| crystal | symmetry | system | theory | remark | result |
|---|---|---|---|---|---|
| ZnMg2N2 | C2/m | - | r²SCAN+rVV10 | - | average electron effective mass 0.21 m₀ |
| Sn2PbTe2Se | C2 | - | PBEsol | doubtful: it relaxed to a cell whose proportions differ from the given one's by over 8% | Γ-point frequency of the computational cell's topmost phonon branch 124.2 1/cm; mixing energy relative to PbSn2Te3 and PbSn2Se3 in the Immm structure 12.57 meV atom⁻¹ |
| In3SbSe2 | I4/mmm | +1.6% uniaxial strain along [110] | PBEsol | without LO-TO splitting | ω_max(Γ) 154 1/cm |
| InRb2CsBr2Cl2 | P2/m | - | r²SCAN | - | average electron effective mass 0.75 m₀ |
| Au6VTa | Cmmm | - | SevenNet-0 (machine-learned potential) | - | Hill-averaged shear modulus G_H 17.56 GPa; Young's modulus (Voigt–Reuss–Hill average) 50.68 GPa; ν_VRH 0.444; longitudinal sound speed in the polycrystalline material 3.211 km/s; transverse acoustic velocity v_T in polycrystalline form 1.023 km/s; Debye temperature from elastic constants 133.6 K |
| lead diselenide | Pa-3 | -1.2% biaxial strain in the (111) plane | GFN1-xTB (tight binding) | - | mean atomic volume 27.2 Å3/atom |
| B2 ZnZr | - | - | r²SCAN+SOC | - | mean density of states in a window of roughly ±0.2 eV centred on E_F 0.233 states/eV per atom |
| ordered Ga2Te1.5Se1.5 | P1 | at 6 GPa | r²SCAN | - | minimum optical phonon frequency ω_min at the Γ point (imaginary modes negative) 44.71 1/cm; average high-frequency dielectric constant 9.024; direction-averaged n(0) 3.004 |
| VBa2O4 | I4/mmm | - | optB86b-vdW | - | magnetic moment 0.11 μB/atom |
| RbGaC2O6 | R-3 | - | r²SCAN+D3(BJ) | - | ε_s 6.6 |
| Mn10PbSi | C2/m | - | BLYP | doubtful: it includes the strain energy of another functional's geometry | formation energy 0.35 eV per atom |
| Rb2CaMgF6 | Fm-3m | - | r²SCAN+D3(BJ) | without LO-TO splitting | ω_max(Γ) 488 1/cm |